First-principles data

- Ba1 Co1 O6 Te1 (P312): r2SCAN+U (remark: without scattering by spins) lattice thermal conductivity along a at 300 K by the Boltzmann equation in r2SCAN+U 7.48 W/(m K), lattice thermal conductivity along b at 300 K by the Boltzmann equation in r2SCAN+U 6.40 W/(m K), lattice thermal conductivity along c at 300 K by the Boltzmann equation in r2SCAN+U 4.26 W/(m K), lattice thermal conductivity in its best direction at 300 K by the Boltzmann equation in r2SCAN+U 7.48 W/(m K), mean lattice thermal conductivity with one isotope of each element at 300 K by the Boltzmann equation in r2SCAN+U 6.09 W/(m K)
- In1 N2 Sc1 (Pmc2₁): r2SCAN density 5.22 g/cm³, energy above competing phases 149 meV/atom, cohesive energy 4.99 eV/atom
- Ba3 C3 Ir1 N3 (P6₃/m): r2SCAN's bands fitted to HSE06's (with spin-orbit coupling) band gap of the bands used, in HSE06 with spin-orbit coupling 1.15 eV
- Ag5 Ba2 La1 S6 (C2/m): a photodiode's simulation (drift-diffusion, with HSE06's gap and AMSET on r2SCAN's bands) photodiode bandwidth 1.23 GHz, bandwidth-efficiency product 1.23 GHz, saturation current density 109.3 A/cm², quantum efficiency at 355 nm 100 %
- As1 Nd3 Se2 (Immm): r2SCAN+rVV10 volume 26.6 Å³/atom
- CoSb3 (Im-3): HSE06 calculated least direct gap 0.83 eV [experiment: band gap 0.04 eV (from Shubnikov-de Haas data, p-type)]
- Ir1 Pt4 (R-3m), (01-15) surface plane: r2SCAN surface energy 1.79 J/m2
- Fe1 Ga1 Mn1 O4 (Imma), temperature: 300, mass of: Ga, mass: 180.9: Boltzmann equation in r2SCAN+U, with Ga's mass set to 180.9 (remark: without scattering by spins) lattice thermal conductivity along b at 300 K by the Boltzmann equation in r2SCAN+U, with one element's mass changed 11.40 W/(m K), lattice thermal conductivity along c at 300 K by the Boltzmann equation in r2SCAN+U, with one element's mass changed 12.17 W/(m K)
- In4 S1 Se3 (P6₃mc): G0W0 with spin-orbit coupling calculated band gap 1.51 eV
- Ga4SnSb2Se (I-42m): HSE06+D3 magnetic moment 0.00 μB/atom
- CsZnI3 (Cmc21), start: r²SCAN: G0W0@r2SCAN least direct gap by G0W0 from r2SCAN 5.11 eV, excess of the least direct gap over the band gap by G0W0 from r2SCAN 0.00 eV
- Ba4SnSb (I4mm): r2SCAN+rVV10 (remark: the magnetic order is undecided) largest atomic moment 0.09 μB, magnetisation 0.03 T, size of the spin polarisation at Fermi level 10 %
- Bi1 La1 O3 (R3c), (11-26) surface plane: r2SCAN surface energy 0.71 J/m2
- La5Ni2Al3 (Cmcm), (001) surface, no spin: r2SCAN surface energy 1.01 J/m2
- Ga3 Ru4 Sc1 (Im-3m): r2SCAN formation energy -0.44 eV/atom
- Bi1 Nb1 O6 Ti1 (Pna2₁): r2SCAN+rVV10 shear modulus 81 GPa, Young's modulus 208 GPa